Simulation summary

## V3Mo(1 1 0) surface in Fm-3m, No. 225, slab thickness = 4.2 Å
HSE06 results
remark: doubtful: it includes the strain energy of another functional's geometry
surface energy: 2.86 J/m2